Computed values

## cristobalite-like GeSe2 in #122, tungsten on the germanium site
HSE results
minimum W–Se interatomic distance in charge state +2: 2.32 Å
W dopant offset from the lattice site at q = +2: 0.02 Å
minimum W–Se interatomic distance in charge state +1: 2.35 Å
W dopant offset from the lattice site at q = +1: 0.01 Å
minimum W–Se interatomic distance in charge state 0: 2.35 Å
W dopant offset from the lattice site at q = 0: 0.01 Å